{"formula": "Y2Sc2Ag3Hg5", "sg": "P1", "xc": "DFT-PBEsol", "remark": "doubtful: the cell and its end members may not have kept one structure", "energy of mixing ΔE_mix (reference states: YScAg₄ and YScHg₄, both in space group C2/m) [meV/atom]": 3.261}